Computed values

r2SCAN meta-GGA run on rhombohedral CsIO3 (space group R3m) finished: ΔE_hull = 0.0 meV atom⁻¹, cohesive energy of the solid = 3.11 eV atom⁻¹, mass density = 4.96 g/cm^3, formation enthalpy with spin-orbit coupling = -1.009 eV atom⁻¹ [experiment: CsIO3 (phase not stated): density 4.85 g/cm³ (298 K), formation enthalpy -1.091 eV/atom (298 K)]
r²SCAN+rVV10 run on triclinic Rb2PbO2 (space group P-1) finished: atomic volume = 24.4 Å^3/atom
r2SCAN meta-GGA run on TiIrPtZn (space group F-43m) finished: N(E_F) = 0.77 per eV per atom
HSE06 hybrid DFT run on rhombohedral BaHg(SeO4)2 (space group R-3) finished: calculated smallest direct gap = 4.38 eV, calculated band gap with SOC = 3.92 eV, calculated minimum vertical band gap in the presence of SOC = 4.32 eV
r²SCAN+rVV10 run on triclinic C8H20AlNO (space group P-1) finished: B_0 = 11 GPa
r2SCAN meta-GGA run on orthorhombic Sr2Rh2Ga (space group Immm) finished: principal EFG component V_zz at the Sr site = -6.55 ×10²¹ V/m², strontium electric field gradient (EFG) asymmetry parameter = 0.38, Sr quadrupolar coupling magnitude = 48.3 MHz, highest NQR transition frequency for Sr = 7.96 MHz, principal EFG component V_zz at the Rh site = -11.3 ×10²¹ V/m², rhodium electric field gradient (EFG) asymmetry parameter = 0.48
r2SCAN meta-GGA run on rhombohedral Ti3Pd2In2 (space group R-3m) finished: real part of the dielectric function at 633 nm = 2.4, optical dielectric constant (imaginary part, 633 nm) = 21
r2SCAN meta-GGA run on Pt3Sn4 (space group C2/m) finished: intensity reflection coefficient at 450 nm = 57 %, intensity reflection coefficient at 550 nm = 56 %, intensity reflection coefficient at 633 nm = 57 %, intensity reflection coefficient at 650 nm = 58 %
r2SCAN meta-GGA run on YZr2Pb (space group Cmcm) finished: intensity reflection coefficient at 450 nm = 46 %, intensity reflection coefficient at 550 nm = 53 %, intensity reflection coefficient at 633 nm = 50 %, intensity reflection coefficient at 650 nm = 50 %
r²SCAN+rVV10 run on monoclinic SrCaI2Br2 (space group C2/m) finished: electron effective mass m* (in-plane) = 0.60 m₀, electron DOS mass m_de = 1.3 m₀, N_c at 300 K = 3.6e+19 cm^-3, CB1–CB2 separation = 0.14 eV, hole effective mass = 0.89 m₀, m_h* (∥ layers) = 1.5 m₀
r2SCAN meta-GGA run on orthorhombic YRhGe (space group Pnma) finished: mean net atomic charge of Y from Bader analysis = 1.68 e, mean net atomic charge of Rh from Bader analysis = -1.10 e, mean net atomic charge of Ge from Bader analysis = -0.59 e
r²SCAN shifted to the HSE06 gap run on Sr2MgMoN4 (space group Pmmn) finished: n(0) = 2.34, high-frequency dielectric constant = 5.47, n(589 nm) = 2.47, birefringence in the long-wavelength limit = 0.068, birefringence at 589 nm = 0.089, absorption threshold for vertical transitions at α = 1 μm⁻¹ = 2.69 eV
r2SCAN meta-GGA run on orthorhombic LaAuZn2Ge (space group Imm2) finished: lightness (L*) = 77, colour parameter a* = -1, CIELAB b* = -1, chroma in the CIE L*a*b* colour space = 1
r2SCAN meta-GGA run on monoclinic Sr2Ca3Ag4 (space group P21/c) finished: Sr 4d contribution to N(E_F) in states per eV per Sr atom = 0.62, Ca 3d contribution to N(E_F) in states per eV per Ca atom = 0.47, Ag 4d contribution to N(E_F) in states per eV per Ag atom = 0.024
r²SCAN+U+rVV10 run on trigonal (NH4)2CrF5·6H2O (space group P-3c1) finished: m*_h,∥c = 6.0 m₀
r²SCAN+U run on monoclinic Ag2VO(P2O7) (space group P21/c) finished: electron occupation of the 4d subshell per silver atom = 9.9, VBM-referenced center of mass of the occupied Ag 4d partial DOS = -1.58 eV, electron occupation of the 3d subshell per vanadium atom = 3.0, VBM-referenced center of mass of the occupied V 3d partial DOS = -3.17 eV, electron occupation of the 3p subshell per phosphorus atom = 1.1, VBM-referenced center of mass of the occupied P 3p partial DOS = -6.70 eV
r2SCAN meta-GGA run on Na5LuW4O16 (space group I41/a) finished: B_0 = 58 GPa
r2SCAN meta-GGA run on rhombohedral LaSc2Zr (space group R3m) finished: formation energy per atom = 0.08 eV atom⁻¹
r2SCAN meta-GGA run on tetragonal Co4Ni15Al (space group P4/mmm) finished: shortest Co–Ni distance = 2.46 Å, shortest Ni–Al distance = 2.47 Å
r2SCAN meta-GGA run on Sr2Pd3PtSn4 (space group P-4m2) finished: N(E_F) = 0.44 per eV per atom
r²SCAN+U+rVV10 run on monoclinic RbCoRhCl6 (space group C2) finished: formation energy per atom = -1.22 eV atom⁻¹
r2SCAN meta-GGA run on cubic Pd3HgH (space group Pm-3m) finished: imaginary part of the dielectric constant due to interband transitions at 3 eV = 10, imaginary part of the dielectric constant due to interband transitions at 5 eV = 4.3
r²SCAN+U run on monoclinic Li4Co3Mn(PO4)4 (space group Pm) finished: atomic volume = 10.3 Å^3/atom
r2SCAN meta-GGA run on orthorhombic ScRh2Sn2 (space group Pmmn) finished: mean imaginary part of the interband dielectric function from 800 to 2500 nm = 25